Calculated properties

Compound, Space group, System, Theory, Remark, Result
"MgZnO2(Pmc21):Mo_Zn 6.25%, 1.3×10²¹ cm⁻³", -, "ordered alloy, periodic array of neutral dopants, at the undoped r2SCAN lattice, site symmetry 1, no spin-orbit coupling", TASK on r²SCAN geometries, "not checked against measurements; another form is close in energy, and other methods may prefer it; the conduction band edge is ill-defined", "ΔE on doping (lowest sublevel of the split CB edge, majority spin) -1.030 eV; fraction of the majority-spin conduction-band-edge spectral weight in the lowest of its split levels 20 %; energy change from undoped to doped crystal for the second-lowest majority-spin sublevel of the conduction band minimum 0.224 eV; majority-spin spectral weight of the second-lowest split conduction-band-edge level 68 %"
V_O with added S near the a-HfO2/a-SiO2 interface, -, "z = 1.2 Å into amorphous HfO2, with z = 0 at interface 1", TASK, one site in one model; the passivant doesn't stay bonded at the defect; the defect moves or rebonds away from this site; includes a wider rearrangement of the stack; an unsure charge correction; the same calculation in HSE06 missed its lab check, thermodynamic charge-state transition energy (+6/+4) measured from the valence band top of amorphous HfO2 1.29 eV
alpha-Al2O3, R-3c, "Cr on Al's site, charge +1, spin 1, about C1 symmetry, nucleus: Al with 6 O at 1.85 to 1.96 Å, 3.27 Å from the atom with the most spin", PBEsol on HSE06 geometries, -, aluminum-27 nuclear quadrupole coupling eQV_zz/h -1.68 MHz; site spin magnetisation (Voronoi-cell integration) 0.004 electrons
gas-phase silylation reaction GaF3 + Si2Cl6 → Ga(SiCl3)F2 + SiCl3F, -, -, ωB97X-D3(BJ), -, reaction entropy change ΔS at 298 K and a pressure of 1 bar 18.9 J/(mol K); zero-point vibrational energy contribution to the heat of reaction 1.7 kJ mol⁻¹
"substrate-free ZrO2 film with a thickness of 6 cation layers, cut parallel to the (001) plane of the polar Pca21 crystal", -, "P along c, 1×2 supercell, 2 × (OH⁻ on the P+ face, H⁺ on the P− face), 1 La_Zr and 1 F_O per 53 Å² cell, dopants in the surface cation layer of the P+ face", r²SCAN+rVV10, not checked against measurements, minimum separation d_min between lanthanum and fluorine atoms 2.64 Å; mean per-bond change in bond vector at large distances from the dopants 0.01 Å
InGaZnO4 (amorphous), -, "reaction Zn-O + CH3OH → Zn-OCH3 + H-O of one molecule with one Zn-O bond, one site chosen for a low-lying TS, bond length 1.97 Å, attacked Zn neighbors: 4 O, leaving O neighbors: 2 Zn + 2 In, angles to the bond: 84°, 113°, 166°", PBE0-D3(BJ) on r²SCAN+rVV10 geometries, a learned potential made the glass, theoretical Γ-point band gap of the cell before the molecule is introduced 3.34 eV; theoretical zone-center band gap of the supercell with the intact molecule next to the reaction site 3.33 eV; theoretical E_g(Γ) of the product cell 3.39 eV
formation of CrO2Cl and SiH3Cl from CrO2Cl2 and SiH3 via gas-phase abstraction, -, -, ωB97M-V//ωB97X-D3(BJ), this method missed its lab check on activation energies, H(TS) − H(separated reactants) at 298 K on the doublet (S = 1/2) surface -7.8 kJ mol⁻¹
β-Si3N4(0001) with 6.0 NH2 and 6.0 NH per nm², -, "band of the symmetric N-H stretch of weakly hydrogen-bonded NH2 bonded to Hf and Si (the higher in wavenumber of 2 such; one mode per cell) at the reacting site before the step N-HfCl(NH2)2* + NH3 → N-Hf(NH2)3* + HCl (earlier: HfCl4 binds at N-H and loses Cl as HCl, then NH3 replaces the grafted group's Cl with NH2, releasing HCl (twice)), 1.5 nm² cell", rev-vdW-DF2, -, ⟨d⟩ of the stretching bonds 1.021 Å